First-principles data

Compound  Space group  Functional  Electron occupation of the 4d subshell per silver atom  E_F-referenced center of mass of the occupied Ag 4d partial DOS [eV]
intermetallic SrCaMgAg  F-43m  r2SCAN meta-GGA  9.9  -4.56